Computed values

Formula & Symmetry & Theory & Remark & Energy of mixing ΔE$_{mix}$ (reference states: PdSeS and PdSeTe, both in space group Pca21) [meV per atom] \\
\hline
monoclinic Pd2 S1 Se2 Te1 & P2$_1$ & PBE & doubtful: it includes the strain energy of another functional's geometry & 11.59 \\